WMoIrCu (Pmm2) / DFT (PBEsol) / lowest optical-branch frequency at the BZ center (negative for an imaginary mode) 102.5 cm-1
Nb2WCN2 (P3m1) / PET-MAD-S 1.6 (machine-learned potential) / lowest optical-branch frequency at the BZ center (negative for an imaginary mode) 140.7 cm-1